DFT results

Crystal & System & Method & Remark & Result \\
\hline
a-InGaZnO (In:Ga:Zn = 2:1:3) & O atom (neighbours Zn at 1.85 Å (which has 4 O), Zn at 1.91 Å (4 O), Zn at 1.94 Å (4 O); 3.01 Å from the defect) at an O vacancy holding one H (charge -1; as H on metal; the missing O was bonded to 2 In, 1 Ga and 1 Zn; nearest metals In at 2.0 Å, In at 2.2 Å, Zn at 2.5 Å, Ga at 3.0 Å and Zn at 3.1 Å) & r²SCAN & such values missed their lab check; a learned potential made the glass; metals trap two of the electrons, and in HSE06 such forms are almost never as stable as charge +1 & nuclear quadrupole coupling constant C_Q of ¹⁷O 5.86 MHz; quadrupole asymmetry parameter η 0.25 \\
amorphous Ga-Zn oxide (Ga:Zn = 5:1) & O atom (bonded to 3 Ga; 3.34 Å from the defect) at an O vacancy with one H 3.9 Å away (charge +1; as H on metal; the missing O was bonded to 3 Ga; the metals nearest to the vacant site are Ga at 1.8 Å, Ga at 2.1 Å, Ga at 2.4 Å, Ga at 2.9 Å and Ga at 3.2 Å) & HSE06 on r2SCAN geometries & such values missed their lab check; a learned potential made the glass & nuclear quadrupole coupling constant C_Q of ¹⁷O 4.90 MHz \\